Computed values

Task: estimate the DFT-r2SCAN result for Co3Ni4 [No. 71].
Answer: total magnetic moment per atom 1.21 μ_B/atom

Q: What does DFT-r2SCAN give for a Fe4AlGeO8(010) slab [No. 4] (remark: may be polar)?
A: The surface energy per unit area is 1.27 J m-2.

Task: estimate the r2SCAN+U+rVV10 result for CrC3O6 [No. 2].
Answer: cell volume per atom 10.4 Å³/atom

Q: What does DFT-r2SCAN give for Cu5In3 [No. 25]?
A: The calculated electronic band gap is 0.00 eV.

Q: What does DFT-r2SCAN give for MgAl2RuO6 [No. 148]?
A: The incompressibility is 226 GPa.

Q: What does DFT-HSE06 give for In2GaVO6 [No. 187]?
A: The calculated electronic band gap is 0.85 eV.

Q: What does HSE06+D3 give for Ti2OSe2 [No. 139] (remark: the magnetic order is undecided)?
A: The maximum local magnetic moment is 0.53 μ_B and the J_s is 0.00 T.

Task: estimate the r2SCAN+U result for NiFe2SiO6 [No. 2].
Answer: decomposition energy (negative if stable) 46 meV per atom

Task: estimate the vdW-DF-cx result for NiMo3Te3 [No. 12].
Answer: total magnetic moment per atom 0.00 μ_B/atom

Q: What does r2SCAN+rVV10 give for RuNF2 [No. 9]?
A: The cell volume per atom is 11.9 Å³/atom.

Q: What does DFT-r2SCAN give for RuSi2O6 [P21/c]?
A: The maximum local magnetic moment is 1.13 μ_B, the J_s is 0.00 T, the Fermi-level spin polarization magnitude is 0.00 % and the energy gain of the FM state over the most stable alternative spin configuration is -60 meV per magnetic atom.

Task: estimate the DFT-r2SCAN result for the (100) surface of V4SiS8 [F-43m].
Answer: surface energy per unit area 0.33 J m-2